Relaxed structures from a DFT study of interstitial O near the interface of Si2N2O on Si(001)

They can include metastable forms and reference structures, such as a clean host or a free molecule. Learned potentials proposed many of the starting structures, and made any amorphous part.

A periodic cell (H8N50O26Si161), relaxed in r2SCAN:
245
Lattice="11.5491 0 0 0 11.5491 0 -0.0578 0.2343 28.0609" pbc="T T T"
O 7.355 7.457 0.102
N 11.31 0.226 0.159
O 1.372 4.899 0.289
N 3.505 3.303 0.427
Si 9.503 3.881 0.67
Si 6.529 11.473 0.679
Si 1.369 0.321 0.886
Si 5.12 3.686 0.946
Si 5.889 7.615 0.864
Si 1.415 7.727 0.941
Si 9.691 0.076 0.98
Si 10.53 7.777 1.013
Si 2.237 4.031 1.398
Si 1.915 9.799 2.036
Si 5.833 1.797 2.125
Si 9.688 5.831 2.072
Si 5.972 9.631 2.102
Si 9.534 2.049 2.236
Si 5.617 5.705 2.215
Si 9.774 9.652 2.247
Si 1.676 2.035 2.449
Si 2.057 6.039 2.55
Si 7.699 5.802 3.443
Si 3.917 9.77 3.39
Si 3.83 1.913 3.511
Si 7.647 1.984 3.599
Si 11.527 5.779 3.63
Si 7.805 9.607 3.569
Si 0.109 9.749 3.617
Si 11.357 2.035 3.758
Si 3.952 5.974 3.82
Si 3.858 0.047 4.91
Si 3.872 3.88 4.907
Si 7.7 3.933 4.905
Si 7.719 7.698 4.918
Si 0.009 7.775 4.935
Si 7.723 11.572 4.915
Si 11.521 0.069 5.025
Si 3.933 7.954 4.986
Si 11.5 3.942 5.065
Si 1.943 0.072 6.304
Si 5.79 0.06 6.274
Si 1.953 3.892 6.287
Si 5.782 3.931 6.275
Si 1.955 7.793 6.288
Si 5.831 7.828 6.345
Si 9.631 7.755 6.314
Si 9.565 3.933 6.35
Si 9.594 11.588 6.35
Si 5.794 2.006 7.63
Si 1.961 5.83 7.621
Si 1.945 1.994 7.665
Si 9.601 1.992 7.678
Si 5.763 5.846 7.652
Si 9.608 5.841 7.7
Si 1.921 9.704 7.672
Si 5.808 9.741 7.702
Si 9.596 9.677 7.707
Si 0.001 2 9.006
Si 3.871 2.021 9.004
Si 7.684 2.005 9.034
Si 0.032 5.802 8.991
Si 3.845 5.819 9.023
Si 7.674 5.836 9.042
Si 0.003 9.694 9.035
Si 3.856 9.718 9.033
Si 7.692 9.732 9.091
Si 0.023 7.722 10.331
Si 3.845 7.755 10.341
Si 0.002 0.097 10.377
Si 3.858 0.128 10.379
Si 7.688 0.128 10.436
Si 0.014 3.9 10.406
Si 3.837 3.905 10.424
Si 7.683 3.904 10.425
Si 7.664 7.765 10.375
Si 9.633 7.728 11.647
Si 9.639 0.111 11.747
Si 1.933 0.166 11.733
Si 5.738 7.724 11.718
Si 1.935 7.759 11.701
Si 5.747 0.131 11.787
Si 1.912 3.899 11.822
Si 5.753 3.882 11.8
Si 9.632 3.894 11.773
Si 1.92 9.743 12.96
Si 5.711 9.676 12.993
Si 9.641 9.655 12.956
Si 5.763 5.814 13.124
Si 1.937 5.872 13.121
Si 9.59 5.86 13.067
Si 9.676 1.986 13.192
Si 1.905 1.999 13.27
Si 5.737 2.014 13.266
Si 7.681 9.542 14.21
Si 3.787 9.699 14.342
Si 0.013 9.826 14.285
Si 11.507 5.992 14.394
Si 7.749 1.94 14.537
Si 3.866 5.801 14.514
Si 7.692 5.775 14.477
Si -0.016 2.042 14.701
Si 3.804 1.99 14.715
Si 7.669 11.367 15.597
Si 7.607 7.748 15.737
Si 3.789 7.804 15.721
Si -0.012 7.997 15.67
Si 7.832 3.888 15.913
Si 0.01 4.191 15.853
Si 3.809 11.444 15.91
Si 11.446 11.494 15.944
Si 3.817 4.007 16.091
Si 9.564 8.221 16.909
Si 5.854 10.692 16.897
Si 1.864 7.868 17.078
Si 5.658 8.177 17.066
Si 5.904 3.674 17.23
Si 1.836 11.104 17.248
Si 9.372 11.118 17.17
Si 9.748 4.416 17.329
Si 1.806 4.647 17.325
O 9.29 1.008 18.004
N 1.694 6.308 18.025
N 1.917 9.447 17.973
N 9.104 9.588 18.054
N 6.089 2.196 18.264
H 10.092 3.349 18.293
O 5.324 7.269 18.436
O 1.496 3.506 18.484
Si 9.769 6.58 18.463
N 1.936 0.658 18.593
N 6.315 4.696 18.63
Si 6.156 0.498 18.725
N 8.257 7.151 19.09
Si 1.73 2.2 19.404
Si 5.507 5.98 19.427
Si 8.85 1.455 19.487
Si 6.646 3.264 19.508
Si 8.296 8.847 19.476
N 11.019 7.048 19.641
N 4.858 11.212 19.605
Si 3.317 0.343 19.706
Si 1.114 6.56 19.674
Si 1.652 9.459 19.674
N 7.495 0.479 19.876
H 7.917 6.672 19.919
O 6.814 9.386 19.933
N 3.375 2.052 19.951
N 8.246 3.015 19.969
N 4.11 5.139 19.995
O 0.071 9.662 20.003
N 2.101 7.916 20.333
O 10.12 1.156 20.448
N 2.51 10.633 20.599
Si 4.119 3.411 20.654
Si 10.844 8.412 20.709
O 5.711 3.118 20.846
N 1.337 5.308 20.765
O 6.269 6.474 20.839
Si 5.509 10.012 20.751
N 0.805 2.473 20.919
N 9.224 8.786 20.939
Si 2.994 5.47 21.237
N 4.72 8.59 21.43
Si 7.486 0.339 21.592
Si 10.847 2.054 21.589
Si 8.436 3.263 21.685
O 10.05 3.487 21.784
Si 1.339 3.889 21.751
Si 3.066 8.133 21.802
N 3.052 3.871 21.863
N 6.02 11.138 21.996
H 7.701 4.441 22.124
Si 5.899 7.455 22.111
O -0.016 8.226 22.172
Si 2.413 10.783 22.273
N 8.711 10.978 22.326
N 8.032 1.772 22.493
N 3.033 6.583 22.511
Si 8.674 9.295 22.475
O 3.602 0.197 22.698
N 7.156 8.483 22.745
O 1.067 11.421 22.848
N 2.591 9.266 22.984
Si 5.115 0.329 23.222
N 10.745 1.415 23.217
Si 9.126 0.709 23.409
N 5.161 2.04 23.398
H 6.041 2.536 23.434
N 0.791 4.237 23.392
N 5.356 6.403 23.472
H 6.769 8.837 23.622
Si 11.082 8.078 23.723
N 10.48 6.5 23.849
Si 0.806 1.083 23.896
O 7.902 6.049 23.855
N 9.717 9.122 23.908
N 2.194 2.123 23.969
Si 3.751 5.984 23.988
Si 3.867 2.615 24.315
Si 11.269 5.099 24.313
N 3.48 4.322 24.423
Si 1.878 3.687 24.643
Si 6.492 5.957 24.616
Si 2.185 9.363 24.638
Si 9.184 5.946 24.786
N 0.857 8.226 24.827
N 5.348 11.356 24.826
N 8.475 11.539 24.889
N 9.84 4.345 24.956
H 1.781 10.7 24.959
H 5.133 10.413 25.127
O 6.497 4.45 25.217
Si 9.185 10.023 25.274
N 3.177 6.779 25.413
O 0.558 0.728 25.462
O 3.458 9.287 25.722
N 0.604 5.561 25.753
O 6.424 7.088 25.792
Si 1.482 6.999 25.864
N 4.111 2.104 25.994
Si 5.378 0.97 26.085
N 6.831 1.938 26.145
O 8.068 9.176 26.114
O 8.923 6.685 26.212
N 9.75 1.709 26.277
N 1.644 3.293 26.335
O 10.397 10.487 26.265
Si 8.219 0.951 26.356
Si 9.707 3.401 26.376
Si 10.955 0.473 26.535
Si 6.839 3.61 26.59
Si 7.697 7.688 26.604
Si 3.53 7.942 26.653
Si 0.67 4.456 27.069
Si 2.924 2.464 27.173
N 8.346 3.88 27.325
N 1.961 7.709 27.379
O 5.418 11.655 27.476
N 10.763 3.892 27.617
O 5.765 4.234 27.588
O 4.699 8.001 27.739
H 10.091 8.142 27.65
O 2.371 1.036 27.778
N 8.125 0.271 28

A periodic cell (H8N50O26Si161, charge -2), relaxed in r2SCAN:
245
Lattice="11.5491 0 0 0 11.5491 0 -0.0578 0.2343 28.0609" pbc="T T T"
O 7.365 7.456 0.125
N 11.321 0.254 0.174
N 3.508 3.38 0.369
O 3.319 9.661 0.398
Si 9.5 3.923 0.715
Si 6.546 11.493 0.682
Si 1.386 0.339 0.897
Si 5.106 3.718 0.949
Si 5.908 7.608 0.906
Si 1.232 7.722 0.944
Si 9.711 0.1 0.995
Si 10.393 7.817 1.041
Si 2.068 4.035 1.155
Si 2.175 9.777 1.692
Si 5.802 1.814 2.123
Si 9.591 5.864 2.111
Si 5.977 9.648 2.12
Si 5.596 5.707 2.239
Si 9.527 2.072 2.254
Si 9.811 9.711 2.324
Si 1.655 2.092 2.418
Si 1.88 5.976 2.395
Si 3.889 9.758 3.384
Si 3.788 1.918 3.495
Si 7.636 5.801 3.495
Si 7.622 1.992 3.599
Si 11.444 5.791 3.639
Si 7.807 9.633 3.573
Si 0.244 9.772 3.561
Si 3.803 5.94 3.701
Si 11.352 2.042 3.763
Si 3.802 0.041 4.891
Si 3.814 3.887 4.874
Si 7.664 3.926 4.927
Si 7.68 7.719 4.925
Si 11.51 7.825 4.903
Si 3.848 7.91 4.926
Si 7.69 11.585 4.924
Si 11.488 0.046 5.001
Si 11.453 3.949 5.067
Si 1.896 0.083 6.296
Si 5.737 0.069 6.255
Si 9.572 0.059 6.344
Si 1.911 3.9 6.281
Si 5.724 3.938 6.259
Si 1.897 7.791 6.269
Si 5.756 7.807 6.302
Si 9.602 7.753 6.305
Si 9.53 3.931 6.367
Si 5.745 2.011 7.617
Si 1.926 5.837 7.614
Si 5.726 5.847 7.641
Si 1.909 2 7.659
Si 9.566 1.993 7.688
Si 9.573 5.847 7.701
Si 1.887 9.705 7.652
Si 5.751 9.73 7.664
Si 9.565 9.682 7.688
Si 3.834 2.027 9
Si 7.639 2.012 9.025
Si 11.52 2.004 9.006
Si 0.001 5.804 8.988
Si 3.812 5.824 9.015
Si 7.637 5.836 9.036
Si 3.817 9.72 9.019
Si 11.521 9.695 9.02
Si 7.647 9.726 9.055
Si -0.001 7.727 10.324
Si 3.819 7.761 10.333
Si -0.022 0.095 10.367
Si 3.829 0.129 10.37
Si 7.648 0.121 10.411
Si -0.013 3.903 10.403
Si 3.811 3.91 10.419
Si 7.648 3.907 10.421
Si 7.634 7.77 10.362
Si 9.607 7.732 11.635
Si 9.607 0.106 11.722
Si 1.907 0.167 11.727
Si 5.713 7.731 11.714
Si 1.912 7.763 11.696
Si 5.719 0.129 11.778
Si 1.889 3.902 11.818
Si 5.725 3.886 11.799
Si 9.603 3.896 11.763
Si 9.619 9.659 12.945
Si 1.903 9.745 12.957
Si 5.691 9.68 12.996
Si 5.742 5.821 13.12
Si 1.921 5.875 13.117
Si 9.572 5.862 13.055
Si 9.653 1.981 13.17
Si 1.889 2.001 13.265
Si 5.716 2.013 13.258
Si 7.669 9.547 14.211
Si 3.768 9.705 14.346
Si -0.006 9.829 14.275
Si 11.49 5.99 14.385
Si 7.735 1.935 14.521
Si 3.849 5.804 14.516
Si 7.677 5.781 14.467
Si 3.79 1.991 14.714
Si 11.508 2.043 14.683
Si 7.662 11.371 15.602
Si 3.775 7.808 15.722
Si 7.607 7.751 15.735
Si -0.025 7.997 15.655
Si -0.003 4.187 15.844
Si 7.832 3.886 15.889
Si 3.799 11.449 15.918
Si 11.438 11.502 15.93
Si 3.814 4.006 16.095
Si 9.567 8.217 16.915
Si 5.849 10.694 16.904
Si 1.844 7.867 17.071
Si 5.655 8.171 17.057
Si 5.92 3.661 17.217
Si 9.377 11.123 17.169
Si 9.737 4.424 17.319
Si 1.794 4.625 17.322
Si 1.818 11.115 17.252
O 9.312 1.001 18.018
N 1.653 6.292 17.996
N 1.882 9.456 17.952
N 9.12 9.593 18.044
N 6.11 2.192 18.25
H 10.081 3.343 18.264
O 5.324 7.231 18.401
O 1.496 3.468 18.467
Si 9.764 6.585 18.483
N 1.904 0.634 18.617
N 6.388 4.687 18.593
Si 6.161 0.499 18.734
N 8.253 7.171 19.089
Si 1.727 2.186 19.43
Si 5.516 5.931 19.382
Si 8.877 1.45 19.505
Si 6.689 3.259 19.49
Si 8.321 8.865 19.483
N 4.86 11.21 19.596
Si 3.302 0.301 19.728
Si 1.094 6.55 19.657
N 11.002 7.039 19.67
Si 1.628 9.466 19.663
N 4.117 5.029 19.845
N 7.504 0.497 19.883
N 3.381 2.006 19.943
H 7.887 6.695 19.91
O 6.847 9.428 19.903
N 8.284 3.018 19.967
O 0.051 9.651 20.006
N 2.088 7.906 20.244
O 10.148 1.155 20.462
Si 4.143 3.352 20.626
N 2.506 10.598 20.618
N 1.349 5.276 20.711
Si 5.539 10.026 20.739
O 5.742 3.099 20.818
O 6.242 6.421 20.804
Si 10.848 8.408 20.757
N 0.824 2.483 20.947
N 9.228 8.8 20.95
Si 3.03 5.406 21.089
N 4.772 8.586 21.324
Si 7.493 0.355 21.608
Si 10.875 2.048 21.62
Si 8.464 3.271 21.69
Si 3.127 8.099 21.653
O 10.075 3.482 21.798
Si 1.356 3.91 21.791
N 3.079 3.857 21.818
N 6.023 11.158 21.989
H 7.726 4.455 22.109
Si 5.896 7.431 22.077
O -0.028 8.25 22.222
N 3.209 6.541 22.266
Si 2.419 10.686 22.332
N 8.711 10.989 22.338
N 8.054 1.785 22.496
Si 8.668 9.303 22.493
N 7.158 8.466 22.715
O 3.604 11.684 22.707
O 1.077 11.39 22.842
N 2.636 9.126 22.891
Si 5.106 0.332 23.227
N 10.778 1.404 23.238
Si 9.149 0.716 23.424
N 5.142 2.054 23.362
H 6.03 2.538 23.382
N 0.82 4.323 23.424
N 5.383 6.414 23.45
H 6.803 8.715 23.64
Si 11.105 8.157 23.812
Si 0.856 1.037 23.919
O 7.939 6.049 23.884
Si 3.71 6.059 23.87
N 10.539 6.557 23.949
N 9.683 9.148 23.931
N 2.2 2.155 23.963
Si 3.881 2.667 24.309
N 3.482 4.39 24.428
Si 11.363 5.187 24.449
Si 6.501 5.988 24.62
Si 2.437 9.033 24.611
Si 1.887 3.725 24.665
H 2.142 10.491 24.702
Si 9.221 5.973 24.826
N 5.383 11.383 24.826
N 2.927 7.123 24.889
N 8.503 11.588 24.91
N 9.922 4.397 25.024
N 0.775 8.383 24.963
O 6.513 4.483 25.238
H 5.104 10.462 25.156
Si 9.17 10.05 25.304
O 0.613 0.621 25.469
O 6.438 7.123 25.781
N 0.72 5.608 25.903
Si 1.545 7.104 25.87
O 3.572 9.311 25.875
N 4.143 2.139 25.976
Si 5.42 1.01 26.072
N 6.875 1.979 26.132
O 8.044 9.21 26.137
O 8.921 6.713 26.245
N 9.822 1.758 26.298
N 1.628 3.284 26.329
O 10.358 10.513 26.321
Si 8.273 1.011 26.374
Si 9.793 3.456 26.437
Si 10.992 0.473 26.548
Si 6.882 3.642 26.599
Si 7.686 7.711 26.621
Si 2.94 2.487 27.146
N 8.389 3.895 27.347
Si 0.808 4.478 27.26
N 1.962 7.723 27.442
Si 3.403 8.719 27.363
O 5.464 11.703 27.462
O 5.82 4.237 27.625
N 10.802 4.011 27.704
H 9.935 8.211 27.694
O 2.387 1.095 27.795
O 4.709 7.858 27.814
N 8.15 0.321 28.013

A periodic cell (H8N50O26Si161, charge -1, net moment 1 μB), relaxed in r2SCAN:
245
Lattice="11.5491 0 0 0 11.5491 0 -0.0578 0.2343 28.0609" pbc="T T T"
O 7.368 7.464 0.127
N 11.315 0.258 0.17
N 3.507 3.383 0.363
O 3.349 9.678 0.351
Si 9.496 3.92 0.703
Si 6.539 11.504 0.672
Si 1.368 0.381 0.891
Si 5.106 3.718 0.942
Si 5.91 7.597 0.904
Si 9.7 0.122 0.975
Si 1.238 7.725 0.951
Si 10.397 7.798 1.027
Si 2.071 4.047 1.14
Si 2.251 9.8 1.62
Si 5.803 1.817 2.118
Si 9.591 5.853 2.107
Si 5.96 9.648 2.102
Si 5.603 5.701 2.239
Si 9.52 2.077 2.254
Si 9.746 9.697 2.255
Si 1.663 2.114 2.418
Si 1.896 5.976 2.395
Si 3.887 9.759 3.408
Si 3.794 1.923 3.493
Si 7.64 5.795 3.495
Si 7.618 1.995 3.598
Si 11.452 5.763 3.62
Si 7.774 9.633 3.583
Si 11.352 2.057 3.748
Si 3.815 5.935 3.705
Si -0.003 9.745 3.705
Si 7.691 0.041 4.922
Si 3.814 0.052 4.895
Si 3.822 3.885 4.879
Si 7.669 3.924 4.931
Si 7.682 7.712 4.924
Si 11.522 7.748 4.947
Si 3.858 7.9 4.933
Si 11.504 0.099 5.036
Si 11.461 3.945 5.076
Si 1.921 0.078 6.313
Si 5.745 0.068 6.264
Si 1.922 3.896 6.285
Si 5.731 3.937 6.264
Si 9.588 7.748 6.324
Si 1.92 7.785 6.29
Si 5.764 7.805 6.311
Si 9.561 0.058 6.357
Si 9.534 3.93 6.369
Si 5.752 2.011 7.622
Si 1.934 5.827 7.626
Si 5.731 5.844 7.647
Si 1.915 2.001 7.668
Si 9.573 1.997 7.697
Si 9.578 5.838 7.713
Si 1.893 9.701 7.667
Si 5.758 9.729 7.67
Si 9.575 9.681 7.698
Si 3.842 2.024 9.007
Si 7.644 2.009 9.03
Si 11.527 2.002 9.014
Si 0.007 5.802 8.996
Si 3.82 5.821 9.024
Si 7.639 5.835 9.043
Si 3.827 9.718 9.028
Si 11.528 9.693 9.032
Si 7.651 9.725 9.063
Si 0.004 7.724 10.332
Si 3.825 7.758 10.34
Si -0.016 0.094 10.375
Si 3.835 0.127 10.376
Si 7.654 0.12 10.418
Si -0.007 3.901 10.411
Si 3.816 3.907 10.426
Si 7.655 3.904 10.426
Si 7.64 7.768 10.368
Si 9.612 7.73 11.64
Si 9.612 0.106 11.729
Si 1.913 0.166 11.733
Si 5.718 7.73 11.719
Si 1.918 7.761 11.702
Si 5.724 0.128 11.784
Si 1.895 3.9 11.824
Si 5.731 3.884 11.804
Si 9.608 3.894 11.768
Si 9.623 9.657 12.949
Si 1.907 9.744 12.961
Si 5.696 9.679 13
Si 5.747 5.819 13.124
Si 1.925 5.873 13.121
Si 9.575 5.861 13.06
Si 9.657 1.98 13.175
Si 1.893 2 13.27
Si 5.721 2.011 13.263
Si 7.672 9.545 14.214
Si 3.772 9.704 14.348
Si -0.003 9.828 14.277
Si 11.493 5.989 14.388
Si 7.739 1.935 14.525
Si 3.853 5.803 14.518
Si 7.681 5.779 14.471
Si 3.793 1.991 14.717
Si 11.512 2.043 14.687
Si 7.665 11.37 15.603
Si 7.609 7.749 15.738
Si 3.778 7.807 15.723
Si -0.023 7.996 15.657
Si -0.001 4.186 15.846
Si 7.834 3.885 15.893
Si 3.801 11.448 15.919
Si 11.439 11.502 15.931
Si 3.816 4.006 16.096
Si 9.569 8.216 16.915
Si 5.851 10.692 16.904
Si 1.846 7.867 17.071
Si 5.657 8.171 17.059
Si 5.92 3.663 17.218
Si 9.379 11.123 17.17
Si 9.738 4.423 17.322
Si 1.795 4.627 17.323
Si 1.819 11.114 17.251
O 9.314 1.002 18.015
N 1.653 6.293 17.995
N 1.882 9.456 17.95
N 9.121 9.592 18.044
N 6.109 2.194 18.249
H 10.084 3.341 18.266
O 5.324 7.233 18.402
O 1.494 3.47 18.468
Si 9.763 6.583 18.483
N 1.904 0.635 18.614
N 6.385 4.688 18.593
Si 6.161 0.501 18.731
N 8.251 7.17 19.087
Si 1.726 2.187 19.427
Si 5.515 5.932 19.382
Si 8.876 1.452 19.502
Si 6.687 3.26 19.491
Si 8.319 8.864 19.48
N 4.859 11.21 19.591
Si 3.302 0.303 19.724
Si 1.093 6.551 19.655
N 11.001 7.04 19.669
Si 1.626 9.467 19.66
N 4.115 5.032 19.847
N 7.503 0.497 19.879
N 3.379 2.008 19.942
H 7.886 6.694 19.907
O 6.845 9.427 19.899
N 8.283 3.02 19.966
O 0.05 9.653 20.004
N 2.085 7.908 20.244
O 10.146 1.155 20.461
Si 4.141 3.354 20.623
N 2.506 10.6 20.615
N 1.346 5.278 20.71
Si 5.536 10.025 20.732
O 5.739 3.1 20.818
O 6.24 6.422 20.806
Si 10.847 8.41 20.753
N 0.823 2.483 20.946
N 9.226 8.798 20.949
Si 3.027 5.408 21.09
N 4.768 8.587 21.322
Si 7.492 0.355 21.602
Si 10.873 2.049 21.616
Si 3.124 8.1 21.65
Si 8.463 3.273 21.688
O 10.074 3.483 21.799
Si 1.353 3.912 21.785
N 3.077 3.858 21.819
N 6.022 11.157 21.983
H 7.724 4.455 22.11
Si 5.893 7.434 22.074
O -0.03 8.254 22.22
N 3.201 6.543 22.269
Si 2.419 10.688 22.325
N 8.708 10.989 22.335
N 8.052 1.786 22.494
Si 8.664 9.303 22.488
N 7.153 8.47 22.713
O 3.601 11.685 22.71
O 1.076 11.382 22.847
N 2.635 9.128 22.889
Si 5.107 0.331 23.219
N 10.777 1.404 23.236
Si 9.148 0.717 23.415
N 5.146 2.052 23.361
H 6.031 2.541 23.358
N 0.818 4.326 23.426
N 5.376 6.422 23.452
H 6.786 8.74 23.628
Si 11.1 8.161 23.806
Si 0.854 1.035 23.912
Si 3.705 6.061 23.868
O 7.935 6.058 23.886
N 10.537 6.56 23.948
N 9.678 9.149 23.93
N 2.2 2.152 23.96
Si 3.882 2.669 24.297
N 3.481 4.39 24.426
Si 11.36 5.19 24.447
Si 6.496 5.995 24.618
Si 2.434 9.033 24.602
Si 1.888 3.719 24.652
H 2.142 10.488 24.719
Si 9.218 5.978 24.823
N 5.388 11.383 24.821
N 2.917 7.119 24.896
N 8.504 11.589 24.907
N 9.919 4.4 25.022
N 0.768 8.389 24.962
H 5.113 10.461 25.149
O 6.51 4.489 25.235
Si 9.168 10.05 25.3
O 0.614 0.624 25.467
O 6.431 7.123 25.788
N 0.7 5.622 25.915
Si 1.529 7.112 25.866
O 3.597 9.3 25.855
N 4.14 2.14 25.97
Si 5.417 1.013 26.06
N 6.872 1.983 26.129
O 8.044 9.215 26.144
O 8.919 6.716 26.247
N 9.818 1.758 26.3
N 1.625 3.291 26.323
O 10.353 10.513 26.326
Si 8.268 1.014 26.359
Si 9.791 3.458 26.43
Si 10.987 0.473 26.535
Si 6.879 3.647 26.592
Si 7.684 7.714 26.616
Si 2.94 2.494 27.133
N 8.387 3.896 27.345
Si 0.801 4.482 27.251
Si 3.416 8.703 27.331
N 1.955 7.746 27.444
O 5.457 11.71 27.457
O 5.823 4.243 27.624
N 10.801 4.002 27.704
H 9.962 8.191 27.675
O 2.384 1.103 27.796
O 4.7 7.84 27.825
N 8.143 0.327 28.008

A periodic cell (H8N50O26Si161), relaxed in r2SCAN:
245
Lattice="11.5491 0 0 0 11.5491 0 -0.0578 0.2343 28.0609" pbc="T T T"
O 7.375 7.463 0.13
N 11.307 0.258 0.172
O 3.384 9.684 0.319
N 3.503 3.381 0.362
Si 9.49 3.925 0.688
Si 6.534 11.512 0.664
Si 1.361 0.395 0.882
Si 5.101 3.717 0.937
Si 5.915 7.584 0.899
Si 1.251 7.732 0.949
Si 9.692 0.15 0.964
Si 10.408 7.787 1.029
Si 2.067 4.051 1.13
Si 2.298 9.809 1.571
Si 5.796 1.817 2.116
Si 9.582 5.85 2.104
Si 5.948 9.645 2.084
Si 5.6 5.696 2.239
Si 9.704 9.693 2.219
Si 9.506 2.091 2.255
Si 1.664 2.12 2.416
Si 1.897 5.976 2.394
Si 3.884 9.759 3.414
Si 3.792 1.926 3.492
Si 7.634 5.79 3.494
Si 7.607 2.001 3.597
Si 11.445 5.741 3.604
Si 7.734 9.635 3.601
Si 11.343 2.07 3.732
Si 3.814 5.932 3.705
Si 11.243 9.728 3.902
Si 7.678 0.049 4.925
Si 3.813 0.055 4.893
Si 3.822 3.884 4.88
Si 7.665 3.925 4.937
Si 7.674 7.704 4.924
Si 3.859 7.895 4.932
Si 11.532 7.693 4.976
Si 11.505 0.139 5.065
Si 11.462 3.94 5.084
Si 1.933 0.069 6.329
Si 5.735 0.072 6.274
Si 1.925 3.894 6.287
Si 5.728 3.938 6.268
Si 1.935 7.786 6.308
Si 5.758 7.805 6.319
Si 9.562 7.751 6.345
Si 9.529 0.057 6.378
Si 9.531 3.93 6.37
Si 5.749 2.014 7.628
Si 1.936 5.821 7.634
Si 1.915 2.002 7.672
Si 9.575 2.005 7.708
Si 5.73 5.842 7.651
Si 9.583 5.829 7.724
Si 1.894 9.698 7.683
Si 5.76 9.729 7.674
Si 9.577 9.681 7.714
Si -0.02 2 9.021
Si 3.84 2.023 9.014
Si 7.638 2.006 9.036
Si 0.012 5.801 9.004
Si 3.821 5.819 9.032
Si 7.636 5.839 9.047
Si -0.02 9.692 9.046
Si 3.831 9.717 9.038
Si 7.646 9.727 9.075
Si 0.006 7.722 10.34
Si 3.826 7.756 10.347
Si -0.015 0.094 10.384
Si 3.836 0.127 10.383
Si 7.656 0.121 10.426
Si -0.005 3.899 10.416
Si 3.816 3.907 10.432
Si 7.66 3.905 10.429
Si 7.642 7.767 10.374
Si 9.612 7.729 11.647
Si 9.613 0.106 11.736
Si 1.915 0.165 11.74
Si 5.719 7.729 11.725
Si 1.919 7.761 11.709
Si 5.725 0.129 11.79
Si 1.895 3.899 11.83
Si 5.731 3.885 11.805
Si 9.61 3.893 11.773
Si 1.909 9.743 12.965
Si 5.698 9.678 13.004
Si 9.624 9.656 12.953
Si 5.749 5.818 13.128
Si 1.926 5.872 13.126
Si 9.576 5.859 13.064
Si 9.658 1.98 13.181
Si 1.894 1.999 13.275
Si 5.723 2.013 13.267
Si 7.673 9.544 14.218
Si -0.002 9.828 14.28
Si 11.494 5.989 14.392
Si 3.774 9.704 14.351
Si 7.74 1.935 14.53
Si 3.854 5.801 14.521
Si 7.683 5.777 14.475
Si 3.795 1.991 14.72
Si 11.513 2.043 14.691
Si 7.666 11.37 15.604
Si 7.609 7.748 15.74
Si 3.78 7.807 15.724
Si -0.022 7.995 15.658
Si -0.001 4.186 15.847
Si 7.836 3.884 15.896
Si 3.803 11.448 15.92
Si 11.439 11.502 15.932
Si 3.816 4.005 16.098
Si 9.57 8.216 16.916
Si 5.852 10.691 16.904
Si 1.847 7.867 17.072
Si 5.658 8.17 17.061
Si 5.92 3.662 17.22
Si 9.38 11.122 17.172
Si 9.739 4.422 17.325
Si 1.795 4.627 17.325
Si 1.82 11.114 17.25
N 1.883 9.456 17.949
O 9.315 1.002 18.014
N 1.654 6.293 17.994
N 9.122 9.591 18.042
N 6.109 2.193 18.248
H 10.087 3.338 18.266
O 5.323 7.233 18.402
O 1.494 3.47 18.467
Si 9.763 6.582 18.484
N 1.905 0.634 18.612
N 6.385 4.688 18.593
Si 6.162 0.501 18.73
N 8.25 7.169 19.084
Si 1.726 2.185 19.425
Si 5.515 5.932 19.382
Si 8.877 1.452 19.501
Si 6.688 3.259 19.491
Si 8.318 8.862 19.479
N 4.859 11.209 19.587
Si 3.302 0.303 19.721
Si 1.092 6.552 19.654
N 11.001 7.04 19.668
Si 1.626 9.468 19.659
N 4.114 5.032 19.846
N 7.504 0.496 19.877
N 3.379 2.007 19.941
H 7.884 6.693 19.904
O 6.844 9.426 19.895
N 8.284 3.02 19.965
O 0.049 9.655 20.002
N 2.084 7.908 20.243
O 10.145 1.153 20.462
Si 4.141 3.354 20.621
N 2.506 10.601 20.613
N 1.346 5.278 20.708
Si 5.535 10.024 20.727
O 5.738 3.099 20.818
O 6.241 6.42 20.806
Si 10.846 8.411 20.75
N 0.823 2.481 20.945
N 9.225 8.796 20.948
Si 3.027 5.408 21.089
N 4.767 8.587 21.32
Si 7.491 0.354 21.598
Si 10.872 2.049 21.614
Si 3.123 8.1 21.647
Si 8.464 3.274 21.686
O 10.075 3.482 21.801
Si 1.352 3.912 21.779
N 3.076 3.857 21.818
N 6.021 11.155 21.979
H 7.724 4.455 22.112
Si 5.892 7.435 22.071
O -0.03 8.257 22.218
N 3.198 6.543 22.269
Si 2.419 10.688 22.321
N 8.707 10.987 22.334
N 8.052 1.785 22.492
Si 8.661 9.301 22.485
N 7.151 8.471 22.712
O 3.599 11.683 22.715
N 2.634 9.127 22.887
O 1.076 11.375 22.852
Si 5.108 0.329 23.214
N 10.778 1.402 23.236
H 6.031 2.544 23.338
Si 9.148 0.716 23.408
N 5.149 2.049 23.361
N 0.817 4.326 23.425
N 5.374 6.426 23.454
H 6.776 8.753 23.62
Si 11.1 8.163 23.802
Si 0.853 1.033 23.908
Si 3.704 6.059 23.865
O 7.934 6.063 23.891
N 10.537 6.561 23.946
N 9.675 9.147 23.93
N 2.201 2.148 23.959
Si 3.883 2.669 24.288
N 3.481 4.389 24.425
Si 11.358 5.191 24.442
Si 1.889 3.714 24.642
Si 6.493 5.998 24.617
Si 2.435 9.031 24.596
H 2.145 10.484 24.73
Si 9.219 5.983 24.823
N 5.392 11.382 24.817
N 2.912 7.115 24.898
N 8.507 11.588 24.905
N 9.918 4.402 25.021
N 0.766 8.393 24.961
H 5.121 10.459 25.144
O 6.505 4.49 25.233
Si 9.166 10.048 25.297
O 0.613 0.625 25.468
O 6.431 7.119 25.795
O 3.619 9.289 25.837
N 0.687 5.631 25.921
Si 1.522 7.115 25.86
N 4.14 2.142 25.966
Si 5.416 1.014 26.05
N 6.871 1.984 26.13
O 8.927 6.721 26.25
O 8.044 9.217 26.151
Si 8.265 1.014 26.348
N 9.815 1.758 26.306
N 1.622 3.295 26.318
O 10.349 10.51 26.331
Si 9.79 3.458 26.424
Si 10.982 0.47 26.526
Si 6.875 3.648 26.585
Si 7.686 7.714 26.613
Si 2.938 2.498 27.122
Si 0.797 4.485 27.241
N 8.384 3.899 27.34
Si 3.432 8.69 27.307
N 1.959 7.756 27.442
O 5.454 11.715 27.454
O 5.824 4.243 27.626
N 10.8 3.997 27.705
H 9.963 8.217 27.685
O 2.38 1.106 27.793
O 4.699 7.82 27.826
N 8.14 0.33 28.009
